DFT results

| formula | space group | system | method | remark | result |
|---|---|---|---|---|---|
| hydrogen-covered InN(0001) | - | reaction N2H4(g) + H* → N2H3* + H2(g) (exchange with a surface group; the molecule's H atom bonds to the surface group's H atom, and the rest of the molecule stays on the surface) at a surface In atom, H on 3 of every 4 surface atoms, 1.30 nm² slab cell | rev-vdW-DF2//r2SCAN+rVV10 | not checked against measurements; other bonds change too | adsorption energy before reaction (negative if bound) -1.71 eV; ΔE_rxn from the separated reactants to the separated products -0.99 eV; reaction energy ΔE, separated reactants → adsorbed products (before desorption) -0.95 eV; desorption energy of the gaseous product -0.04 eV |
| alpha-CaF₂ | - | interstitial nickel diffusion, path: the lowest for long-range travel, charge +2 | HSE | not checked against measurements | diffusion barrier 2.05 eV |
| β-Si₃N₄(0001) with 6.0 Si-H and 6.0 NH per nm² | - | etch step (*N)2(*NH)SiH + HF(g) → (*N)2SiHF···*NH2 (HF adding across the Si-N back bond (to *NH)), 1.50 nm² surface cell | r2SCAN+rVV10 | charges from the smooth valence density | Bader charge on the reacting Si in the TS 2.97 e; Bader charge on the reacting N in the TS -1.85 e; Bader charge on the reacting F in the TS -0.82 e; Bader charge on the reacting H in the TS 0.58 e |
| single Cd atom on free-standing monolayer 1H-MoSe₂ with a V_MoSe3 vacancy complex (one Mo and three neighbouring Se, cut from the upper face) | - | - | RPBE on r2SCAN+rVV10 geometries | not checked against measurements; leaving the opening costs more | Ea for penetration of the sheet from above, from the landing site 0.35 eV; penetration barrier from below, relative to the landing site 0.21 eV |
| Ti substituting for Si at the coincidence interface of tetragonal WSi2(110) with Ti-terminated TiN(111) | - | one solute per 0.71 nm² of interface, lattice-matched at 4:9 surface cells with a 0.2° twist, mismatch strain of 1.2% and 0.4% taken up by TiN | r²SCAN | this method missed its lab check; an idealized interface, with no sites tried inside the TiN; the conductor would break within itself first | free-surface minus interface segregation energy per solute atom (Rice-Wang, negative = embrittling), with the solute on the TiN fracture surface 1.57 eV; change in work of separation per unit area, solute on the TiN fracture surface 0.35 J/m2 |
| wurtzite ZnO | P63mc | Sr on Zn's site, neutral, 1e20 defects/cm³ | PBEsol (partly with r2SCAN force constants) + T-matrix and Boltzmann transport | the same calculation in r2SCAN missed its lab check | mean phonon scattering rate at 1.5 THz due solely to defect-induced IFC changes 17 ns⁻¹; mean phonon scattering rate at 2 THz due solely to defect-induced IFC changes 95 ns⁻¹; mean phonon scattering rate at 3 THz due solely to defect-induced IFC changes 44 ns⁻¹; mean phonon scattering rate at 4 THz due solely to defect-induced IFC changes 21 ns⁻¹ |
| polar orthorhombic (Pca21) Hf₀.₅Zr₀.₅O₂ with Sr on 3.12% of the cation sites and Ta on 6.25% of the cation sites | - | zero stress, single Zr₁₅Hf₁₄Ta₂SrO₆₄ SQS, homogeneous polarization switching via Pbcm, O ions crossing the cation planes | HSE06 on r2SCAN+rVV10 geometries | - | calculated bandgap energy (at the transition state) 5.19 eV |
| amorphous Ru₅₀Zr₅₀ with one added Pd atom | - | optimized from starting points in the largest free-volume pockets, avg. over sites | PBEsol on r2SCAN geometries | the same calculation in r2SCAN missed its lab check; a learned potential made the glass; single hops understate the barrier to diffusion | energy barrier of the most facile single hop 1.11 eV |
| ZrC | Fm-3m | in tension along [111], other stresses relaxed | r²SCAN | - | true stress at 15% elongation 53.5 GPa |
| HfO₂ | P4₂/nmc | Coᵢ defect | r²SCAN | a lower state may be missing; this charge state isn't settled | Co site-projected magnetic moment inside the PAW augmentation sphere, defect charge +7 1.35 μB; Co site-projected magnetic moment inside the PAW augmentation sphere, defect charge +6 0.84 μB; Co site-projected magnetic moment inside the PAW augmentation sphere, defect charge +2 2.52 μB; Co site-projected magnetic moment inside the PAW augmentation sphere, defect charge +1 1.86 μB; Co site-projected magnetic moment inside the PAW augmentation sphere, defect charge 0 1.26 μB |
| the aqueous cleavage of the Ge-O bond of Ge(GeH3)2(OH)-OGeH3 (a cluster model of germanium's native oxide) by HCl | - | 3 further explicit waters, etchant at 1 mol/L, its parts already together, associative path | PBE0-D3(BJ)/SMD//B3LYP-D4 | this method missed its lab check; in ωB97M-V/SMD it lies below a neighboring minimum, so is no barrier from that side | Gibbs free energy change ΔG on going from the separated reactants to the second TS (Ge–O scission) at 25 °C 9.7 kJ/mol |
| GaN | F4̄3m | under (111)[112̄] shear, all other stress components relaxed | r²SCAN | - | small-strain shear modulus 81 GPa |